Crystal	Space group	System	Functional	Remark	Result
Ce-doped polar orthorhombic Hf0.5Zr0.5O2 (Pca2₁) with Ce on 12.5% of cation sites	-	in-plane lattice fixed to the polar phase's (001) plane at -2% biaxial strain, most stable orientation of this phase, one Hf14Zr14Ce4O64 special quasirandom structure	r2SCAN+rVV10	-	effective coordination number of O 3.4; mean bond distance of O to its bonded neighbours 2.150 Å
fragmentation of an isolated ZrCl3(NiPr2) molecule into ZrCl3⁻ and NiPr2 upon electron attachment	-	-	PBE0-D3(BJ)//ωB97X-D3(BJ)	not checked against measurements; a ground state's spin is unsure	0 K thermochemical limit for the reaction 2.59 eV
initially clean Si(100)-p(2×2) with buckled dimers after adsorption of 3.4 S atoms per nm²	-	1.18 nm² slab cell	RPBE//r2SCAN+rVV10	a rebuilt layer, which a real surface needn't reach; r2SCAN+rVV10 missed its lab check on level shifts	change in vacuum level on surface modification, aligned to the potential in the slab interior 0.54 eV
HBr/a-Al2O3 (coverage 0.9 nm⁻², clean starting surface)	-	1.11 nm² slab cell	r2SCAN+rVV10	a rebuilt layer, which a real surface needn't reach; one patch of a glass that a learned potential made	energy of the highest occupied electronic state in the slab's upper half, with the vacuum level at zero -7.15 eV; conduction band edge of the slab's upper half on the absolute (vacuum) scale -3.10 eV
GaSe-type In2SSe homobilayer with S-terminated inner faces and Se-terminated outer faces in AbbA BaaB stacking, In pairs in the middle of each layer	-	site order: bottom to top, uppercase = anion	optB86b-vdW	not checked against measurements	theoretical band gap 1.24 eV
Mg monomer on bare TaC(100)	-	-	r2SCAN+rVV10	-	shortest distance to an C atom at the most stable adsorption site 2.18 Å; zad − z_top(clean) at the lowest-energy site 2.15 Å; q_Bader at the most stable adsorption site 0.77 e; size of the adatom's Hirshfeld spin moment at its lowest-energy binding site 0.00 μB
elemental ruthenium	#194	ordered alloy with Re on 1 of 16 Ru sites, cell formula Ru15Re, SG P-6m2, charge 0, tensile axis [0001], other σij = 0	DFT-PBEsol	-	true stress at 1% elongation 5.97 GPa; true stress at 2.5% elongation 14.4 GPa; true stress at 5% elongation 27.1 GPa; true stress at 7.5% elongation 37.7 GPa; true stress at 10% elongation 46.1 GPa; true stress at 10.6% elongation 47.5 GPa
the aqueous oxidation of the Ge-Si bond of GeH3-SiH3 (a cluster model of SiGe) by H2O2 with NH3	-	3 further explicit waters, etchant at 1 mol/L, its parts already together, multistep oxidation	LC-ωPBE-D3(BJ)/SMD//B3LYP-D4	this method missed its lab check	G_rel of the reactant complex (RC) at 25 °C, with the infinitely separated reactants set to zero 27.6 kJ/mol; relative Gibbs energy of TS1 (Si-O formation, 25 °C, separated reactants taken as zero) 62.1 kJ/mol; ΔG of the pre-cleavage intermediate measured from the separated reactants at 25 °C 60.8 kJ/mol; Gibbs energy of the second transition state relative to the separated reactants (Ge-O forms, Ge-Si breaks, O-O breaks and H transfer, 25 °C) 103.0 kJ/mol; relative Gibbs energy of the post-reaction complex (25 °C, separated reactants as zero) -393.6 kJ/mol
near-interface trivalent germanium (two Ge back bonds, one O back bond), GeO2 on Ge(001)	-	0.9 Å into the Ge from interface 1, total charge 0, reaction: Ge-F + H2O → Ge-OH + HF	DFT-HSE06	one path at one site in one model; not checked against measurements	energy difference between final and initial states, E_f − Ei 0.09 eV
rearranged configuration of F- and NH-bearing amorphous Si3N4	-	one impact of a neutral 35 eV Ar atom, incident along the surface normal, on a trajectory passing 1.77 Å from the H atom 0.7 Å above the top and 1.30 Å from the N atom at the top, substrate at 0 K	r2SCAN molecular dynamics	one trajectory, not a mean; a learned potential made the glass	E_kin of the remaining atoms at the final time step (354 fs) 9.03 eV; final potential energy gain after 354 fs 9.20 eV; energy lost to the surrounding solid (modeled as damping) by the end of the simulation at 354 fs 14.78 eV
Pt at the Rh Σ3 (112)[1-10] symmetric tilt GB (fcc)	-	solute coverage of one atom per 0.71 nm²	RPBE	only its sign in r2SCAN was checked against measurements	solute-induced change in the work of separation per solute atom in the Rice-Wang model, lowest-energy site on either fracture surface (negative = embrittling) -0.27 eV
deposition of NiAl(s) from Ni(CH2CHCH2)2(g) and 3 Al(CH3)3(g), releasing 2 Al(CH2CHCH2)(CH3)2(g) and 5 CH3(g)	-	-	CCSD(T) with measured sublimation enthalpies and rev-vdW-DF2's formation energy of the solid	-	ΔH(298 K) of reaction 6.67 eV
H_i defect in amorphous In-Ga-Zn oxide, cation ratio In:Ga:Zn = 3:2:1	-	number of atoms: 174, sample index: 1, Fermi level: CBM, reference: ½H2	HSE06 (relaxed in HSE06)	a learned potential made the glass; the activation energy is too high, to judge by measurements	E_f + Em (lowest formation energy, long-range migration barrier), q = +1 0.15 eV
SiH3CH3* → SiH2CH3* + H* step on Si-terminated CoSi2(111) at a PF3 precoverage of 1.8 nm⁻²	-	slab cell with a surface area of 1.12 nm²	optB88-vdW//rev-vdW-DF2	the same calculation in rev-vdW-DF2 missed its lab check on clean surfaces' barriers	Ea from the adsorbed reactant 0.57 eV; reverse activation barrier from the separately adsorbed products 1.12 eV; TS energy shift, covered minus clean surface, gas-referenced -0.01 eV
the gas-phase abstraction CoH(PF3)4 + H → Co(PF3)4 + H2	-	-	ωB97M-V//ωB97X-D3(BJ)	this method missed its lab check on activation energies; part of the path wasn't followed, so the barrier may be higher	298 K activation enthalpy for the doublet channel measured from the separated-reactant asymptote -79.4 kJ/mol
germanium(II) telluride	#160	cleavage on the (0001) plane, polar rhombohedral structure, cut between atomic planes 2.24 Å apart, with Ge outermost on one side and Te on the other	DFT-r2SCAN	may depend on the slab's thickness	ideal work of separation (rigid, fully separated) 0.555 J/m^2